## Fe6Co2PdPtNi2 (space group Cm, No. 8)
r2SCAN results
remark: doubtful: it includes the strain energy of another functional's geometry
energy of mixing from Fe3CoPtNi and Fe3CoPdNi in the Amm2 structure: -2.639 meV/atom